{"formula": "wurtzite AlN co-doped with Mg (25% of cation sites) and Ta (12.5% of cation sites)", "case": "(0001) growth plane, +3% biaxial strain, one quasi-random Al30Mg12Ta6N48 simulation cell, free of domain walls", "xc": "r2SCAN+rVV10", "remark": "functionals disagree widely", "clamped-ion piezoelectric constant e33 [C/m²]": -0.25, "internal-strain part of the piezoelectric constant e33 [C/m²]": 3.60}